Simulation summary

| Formula | Symmetry | Case | Method | Remark | Result |
|---|---|---|---|---|---|
| excess Mg atom in non-crystalline La2Si2O7 | - | charge state +2, averaged over cells | DD-PBE0 on r2SCAN geometries | not checked against measurements; a learned potential made the glass; a lower path may be missing; the glass settles at the lowest site, which raises the barrier | activation barrier for moving 10 Å from the ground-state site 3.04 eV |
| wurtzite GaN | P63mc | Mn on Ga's site next to interstitial N, in its lowest form at each charge | DFT (r2SCAN) | not checked against measurements | relaxation volume at charge -1, Fermi level at the top of the valence band 11.1 Å^3; relaxation volume (charge state -1, electron reservoir at the CBM) 5.4 Å^3; change in formation energy per unit tensile biaxial strain in the (001) plane for charge state -1 with the Fermi level at the valence band maximum -213 meV/%; lowest slope of formation energy vs. tensile strain among defect orientations, uniaxial stress along [100], charge -1, Fermi level at the valence band maximum -95 meV/%; upper limit over orientations of the formation energy vs. tensile strain slope, uniaxial stress along [100], charge -1, Fermi energy at the valence band edge -60 meV/% |
| Pca2₁ Hf0.5Zr0.5O2 with 6.25% Ag on cation sites, compensated by vacancies on 4.69% of O sites | - | stress-free, Hf15Zr15Ag2O61 SQS supercell, one configuration | HSE06 on r2SCAN+rVV10 geometries | not checked against measurements | calculated bandgap energy (counting any defect levels) 3.98 eV |
| 2H-MoS2 (P63/mmc) with O on 1% of the S sites (3.7×10²⁰ cm⁻³) | - | bulk layered crystal, periodic array of neutral dopants, at the undoped r2SCAN+rVV10 lattice, no spin-orbit coupling | LAK on r2SCAN+rVV10 geometries | not checked against measurements | energy of the conduction valley at K relative to the band edge in the undoped host 0.039 eV; doping-induced change in the separation of the K conduction valley from the CB minimum -0.033 eV |
| Si | Fd-3m | Si-site N impurity at the 90-degree Shockley partial dislocation, Burgers vector 1/6⟨112⟩, line along ⟨110⟩, glide plane (111), core structure: glide set, with the single-period reconstruction, one defect per 15.4 Å of line | DFT (r2SCAN) | - | dNN(N), bulk, q = 0 1.84 angstrom; net charge on the nitrogen atom from Löwdin population analysis, for the bulk defect with total charge 0 -0.86 e; m_Hirshfeld(N) in the bulk, q = 0 0.07 μ_B; defect-induced volume change upon relaxation in the bulk, charge 0 -18.7 Å^3 |
| clean (110) facet of RuO2 | - | ordered monolayer of the carboxylic acid C5H10O2 (R-COOH → RCOO* + H*, R = butyl, H* on a surface anion), surface density 3.4 molecules per nm², 2 in each cell | optB88-vdW on rev-vdW-DF2 geometries | not checked against measurements; r2SCAN+rVV10's magnetism here may be an artefact; without spin, though the layer may be magnetic | grafting energy per molecule from the vapour onto the ungrafted surface (favourable when negative) -2.88 eV |
| amorphous In-Ga-O with In:Ga = 1:2 | - | In atom (bonded to 6 O at 2.05 to 2.62 Å), melt-quench model no. 3, without defects | r2SCAN with semicore states | such values missed their lab check, which had only other elements; a learned potential made the glass | ¹¹⁵In NQCC (C_Q) 427 MHz |
| C | Fd-3m | Se substitutional (SeC), total spin moment of 0 μB in the +2 charge state and 1 μB in the +1 charge state | DD-r2SCAN | - | generalized coordinate change ΔQ, charge states +2/+1 1.56 amu^½ Å; largest shift in atomic position between the relaxed +2 and +1 charge states 0.15 angstrom |
| Al6Re | Cmcm | Re excess of 0.2 at.% | PBEsol + transition-state theory with r2SCAN vibrations | the same calculation in r2SCAN missed its lab check on diffusion in compounds; a lower path may exist | local Arrhenius slope −kB ∂ln D/∂(1/T) at 300 °C for net-transport, non-tracer D of Al along c 1.41 eV; log₁₀(Dc / cm² s⁻¹) for net Al transport at 100 °C (non-tracer) -21.7; log₁₀(Dc / cm² s⁻¹) for net Al transport at 300 °C (non-tracer) -15.1; log₁₀(Dc / cm² s⁻¹) for net Al transport at 400 °C (non-tracer) -13.2 |
| hexagonal La2O3 | P-3m1 | F on O's site next to N on O's site, charge -1, spin 1/2, on the O site with 6 La at a mean 2.73 Å and the O site with 4 La at a mean 2.39 Å, about Cs symmetry, nucleus: La with 1 N at 2.33 Å, 5 O at 2.35 to 2.89 Å and 1 F at 2.82 Å, 3.73 Å from the atom with the most spin, mean of 2 alike | r2SCAN on HSE06 geometries | this charge is never the stable one; the defect's images may have set the spin's place | Voronoi spin population of the atom 0.044 electrons |
| zinc blende GaAs | F-43m | complex of a Si-for-As substitution and a Ga-site vacancy (SiAs–VGa), charge -1, spin 1/2, about Cs symmetry, nucleus: Ga with 4 As at 2.45 to 2.47 Å, 2.46 Å from the atom with the most spin, mean of 2 alike | hybrid DFT (HSE06) | this charge is never the stable one; the isotropic part lacks core polarization | isotropic hyperfine parameter a(⁶⁹Ga) -41.1 MHz; axial hyperfine coupling constant b of ⁶⁹Ga (with A∥ = a + 2b) 5.67 MHz |
| alpha-quartz SiO2 | - | complex of a S-for-O substitution and a Si-site vacancy (SO–VSi), charge +1, spin 1/2, about C1 symmetry, nucleus: Si with 4 O at 1.58 to 1.82 Å, part of the defect, 5.61 Å from the atom with the most spin | r2SCAN on HSE06 geometries | this charge is never the stable one | Voronoi spin population of the atom 0.000 electrons |